compound & space group & theory & calculated energy gap [eV] \\
\hline
LaTiAs$_2$ & R-3m, rhombohedral & r²SCAN & 0.00 \\